Computed values

Compound, Space group, System, Theory, Remark, Result
ordered Mg₀.₅Zn₀.₅BeTe₂, #7, carriers: holes, hybrid DFT (HSE06), -, "minimum effective mass of holes over all directions at the HSE06 level 0.38 mₑ; largest eigenvalue of the HSE06 hole effective mass tensor 0.99 mₑ; assured m*_DOS,h (HSE06) 0.49 mₑ; hole Fermi surface complexity factor (HSE06) 0.9; assured hole complexity factor calculated with the HSE06 hybrid functional 0.9; HSE06 minimum direct VB1–VB2 splitting near the VBM 0.06 eV"
IrSe2, P-3m1, "(0001) surface, sites: 1", the study of adsorption in the RPA (on RPBE's orbitals and r²SCAN's structures), -, adsorption energy ΔE_ads of H at the random-phase approximation (RPA) level 0.02 eV
Rh₂SiSb(0 1 1) surface, #11, -, DFT (PBEsol), -, vacuum work function 4.7 eV
Cu₄Mg₈Al₃SiSe₁₆, #111, -, r²SCANh, -, E_form -1.1 eV atom⁻¹
ZnV₂Si₂₁O₄₈, #5, -, "derived from HSE06, and from the study of self-trapping (r²SCAN+rVV10, with the carrier's self-interaction removed), with any spin-orbit correction", -, calculated band gap (including any spin-orbit correction) minus the self-trapped hole level depth 2.03 eV
TiMoTe, I4/mmm, (001) surface, DFT (r2SCAN), -, surface energy per unit area 0.5 J m⁻²
Mg9W12(OH)2S24IBr9Cl6, P3, -, DFT (r2SCAN), -, net spin moment 0.0 μ_B/atom
Ti8Nb3SbO26, P2/m, -, r²SCAN+U, -, net spin moment 0.0 μ_B/atom
W₇SbO₂₄, #2, -, r²SCAN+U, -, E_form -2.0 eV atom⁻¹
NaTi9Ta4NS25, P1, "(001) surface, slab: large", RPBE, relaxed again to a c axis 12% longer than its try's, hydrogen adsorption energy calculated with the RPBE functional -0.34 eV; adsorption energy of OH calculated with the RPBE functional 1.12 eV; RPBE ΔΔE_ads (H − OH) -1.46 eV
Cd₄PoTe₃, #121, -, r²SCAN+rVV10, -, compression modulus 41 GPa
Gd₃O(CO₃)₃(OH), #5, -, hybrid DFT (HSE06), -, calculated bandgap 6.3 eV
Mg2AlSbO6, R3, -, DFT (r2SCAN), -, rigidity modulus 100 GPa; E-modulus 252 GPa
radium telluride, #221, -, r²SCAN+rVV10, -, atomic volume 40 A^3/atom
Cu₂HgGa, #129, -, DFT (r2SCAN), -, net spin moment 0.0 μ_B/atom
KSc₃O₅, #63, -, r²SCAN+rVV10, -, net spin moment 0.0 μ_B/atom